First-principles data

Ba$_2$SnBi$_2$ (Immm, #71) | r²SCAN+rVV10 | calculated density 7.16 g cm⁻³ | decomposition energy (negative if stable) 42 meV atom⁻¹ | atomization energy per atom 3.48 eV/atom | Fermi-level density of states 0.45 per eV per atom
La$_4$ScTe$_5$ (R$\bar{3}$m, #166) | r²SCAN+rVV10 | calculated density 6.45 g cm⁻³ | decomposition energy (negative if stable) 29 meV atom⁻¹ | atomization energy per atom 5.08 eV/atom | Fermi-level density of states 0.69 per eV per atom
LaCdAl (C2/m, #12) | r2SCAN | calculated density 5.99 g cm⁻³ | decomposition energy (negative if stable) 11 meV atom⁻¹ | atomization energy per atom 3.33 eV/atom | Fermi-level density of states 0.47 per eV per atom
ordered Hg$_{0.8}$Zn$_{0.2}$Se (R3m, #160) | r2SCAN | calculated density 7.46 g cm⁻³ | decomposition energy (negative if stable) 25 meV atom⁻¹ | atomization energy per atom 1.95 eV/atom | Fermi-level density of states 0.00 per eV per atom
LaIr$_2$ (Fd$\bar{3}$m, #227) | r2SCAN | calculated density 15.22 g cm⁻³ | decomposition energy (negative if stable) -116 meV atom⁻¹ | atomization energy per atom 6.84 eV/atom | Fermi-level density of states 0.31 per eV per atom
Ta3W (Immm) | r2SCAN | calculated density 17.30 g cm⁻³ | decomposition energy (negative if stable) -2 meV atom⁻¹ | atomization energy per atom 8.02 eV/atom | Fermi-level density of states 0.86 per eV per atom
Mn$_3$Co$_4$Al (P4/mmm, #123) | r2SCAN | calculated density 7.79 g cm⁻³ | decomposition energy (negative if stable) 43 meV atom⁻¹ | atomization energy per atom 4.26 eV/atom | Fermi-level density of states 0.64 per eV per atom
perovskite TmGaO$_3$ | r2SCAN | calculated density 8.93 g cm⁻³ | decomposition energy (negative if stable) 30 meV atom⁻¹
AuInTe2 (I-42d) | r2SCAN | calculated density 7.06 g cm⁻³ | decomposition energy (negative if stable) 39 meV atom⁻¹ | atomization energy per atom 2.89 eV/atom | Fermi-level density of states 0.00 per eV per atom
Y$_3$CBi (Pm$\bar{3}$m, #221) | r2SCAN | calculated density 6.82 g cm⁻³ | decomposition energy (negative if stable) 22 meV atom⁻¹ | atomization energy per atom 5.14 eV/atom | Fermi-level density of states 0.58 per eV per atom
Mg$_5$CdO$_6$ (P$\bar{3}$m1, #164) | r2SCAN | calculated density 4.61 g cm⁻³ | decomposition energy (negative if stable) 34 meV atom⁻¹ | atomization energy per atom 4.88 eV/atom
SrLaZnRuO$_6$ (Pc, #7) | r2SCAN | calculated density 6.56 g cm⁻³ | decomposition energy (negative if stable) -12 meV atom⁻¹ | atomization energy per atom 5.44 eV/atom
Y$_2$Si$_3$O$_3$N$_4$ (P$\bar{4}$2$_1$m, #113) | r2SCAN | calculated density 4.30 g cm⁻³ | decomposition energy (negative if stable) 27 meV atom⁻¹ | atomization energy per atom 6.48 eV/atom
Ba$_2$CaAs$_2$ (Ibam, #72) | r²SCAN+rVV10 | calculated density 4.38 g cm⁻³ | decomposition energy (negative if stable) 25 meV atom⁻¹ | atomization energy per atom 3.92 eV/atom
Na3Co2AlO6 (P-3m1) | r²SCAN+U | calculated density 4.59 g cm⁻³ | decomposition energy (negative if stable) 10 meV atom⁻¹
Hf$_6$CN$_2$ (P$\bar{3}$1m, #162) | r2SCAN | calculated density 13.00 g cm⁻³ | Fermi-level density of states 0.70 per eV per atom